| Formula | Symmetry | Method | Result |
|---|---|---|---|
| Y2MnCoSi2C | Cm | r²SCAN | elastic constant C44 108 GPa; elastic constant C55 72.0 GPa; elastic constant C66 81.3 GPa; elastic constant C15 10.9 GPa; elastic constant C25 5.0 GPa; elastic constant C35 -22.9 GPa |
| LaAl(PO₄)₂ | P-3, trigonal | r²SCAN | elastic constant C11 145 GPa; elastic constant C12 -1.9 GPa; elastic constant C13 61.6 GPa; elastic constant C33 202 GPa; elastic constant C44 75.7 GPa; elastic constant C14 11.7 GPa |
| Ba2Pd2Sn | C2/c | r²SCAN | elastic constant C46 0.4 GPa |
| Ag8Au2Sn | C2/m | r²SCAN | elastic constant C46 1.4 GPa |